Simulation summary

DFT-PBE predicts that W3TaGe2Si6 in C2/m has a mean distance between the tantalum site and the 10 closest atoms of 2.680 Å.